Calculated properties

HSE12s run on RhGa2Al6 [#189] finished: density of states within about 0.2 eV of the Fermi energy = 0.211 states/eV per atom
HSE06 run on Ca3Ag2Sn2As4 [P-3m1], on the lattice of Ca3Ag2Sn2P4 finished: density of states within about 0.4 eV of the Fermi energy = 0.124 states/eV per atom
HSE06 run on SnMg5Se4Te2 [#156] finished: m_e* = 0.85 mₑ
LDA run on MoReS4 [#164] (remark: doubtful: it includes the strain energy of another functional's geometry) finished: formation energy per atom = -0.77 eV/atom